{"formula": "titanium ditelluride", "case": "2D sheet", "xc": "PBEsol", "remark": "without LO-TO splitting", "ω_max(Γ) [cm⁻¹]": 271}
{"formula": "fcc ruthenium metal", "experimental value": "Ru (P63/mmc): shear modulus 172 GPa; Ru (hcp, P63/mmc): Young's modulus 414 GPa (293 K, static)", "xc": "WC", "N(E) within ~0.2 eV of E_F [states/eV per atom]": 1.057, "mean Fermi velocity ⟨v_F⟩ [10⁵ m/s]": 6.969, "shear modulus (VRH average) [GPa]": 199.8, "polycrystalline Young's modulus (Hill) [GPa]": 499.6, "second-order elastic constant C11 [GPa]": 511.7, "second-order elastic constant C12 [GPa]": 244.2}
{"formula": "NaLi2F3", "sg": "P2/m", "xc": "PBEsol", "shear modulus (VRH average) [GPa]": 39.42, "polycrystalline Young's modulus (Hill) [GPa]": 97.89}
{"formula": "ScAlSi2O7", "sg": "C2", "case": "(100) in-plane biaxial strain of +0.75%", "xc": "HSE06", "calculated bandgap energy [eV]": 6.53}